{"compound": "BeCuGaSe3", "space_group": "Cm", "system": "(010) surface, 3.8 Å film", "method": "DFT-PBEsol", "electron affinity χ [eV]": 3.83}
{"compound": "Pd6Ge2As", "space_group": "P-62m", "method": "DFT-HSE06", "average DOS within approximately ±0.2 eV of the Fermi level [states/eV per atom]": 0.151}